First-principles data

Formula, System, Method, Filled surface states above valence top [eV], Tensile surface stress averaged over directions [N/m]
(10-10)-oriented wurtzite CuH surface, "top layer CuH, then CuH", DFT-r2SCAN, 0.19, 0.3